Simulation summary

At the PBEsol level, Al diffusion along the Σ7 (321)[-111] symmetric tilt grain boundary in fcc Rh (remark: the same calculation in r2SCAN missed its lab check) shows a migration barrier of the pair of substitutional Al and a vacancy on Rh sites (along [-111]) of 1.06 eV, a migration barrier of the pair of substitutional Al and a vacancy on Rh sites (along [1-45]) of 1.06 eV, a migration barrier of the Al interstitial or interstitialcy (along [-111]) of 1.83 eV and a migration barrier of the Al interstitial or interstitialcy (along [1-45]) of 2.11 eV.
At the r2SCAN level, interfacial diffusion of Al along the N-terminated Rh(111)–TiN(111) coincidence boundary (near-coincidence 16:13 cell, rotated through 13.9°, TiN layer under -0.4% and -0.4% in-plane strain) (remark: this method missed its lab check; an idealized interface) shows a migration barrier of the pair of substitutional Al and a vacancy on Rh sites (along [-101]) of 1.47 eV and a migration barrier of the pair of substitutional Al and a vacancy on Rh sites (along [1-21]) of 1.47 eV.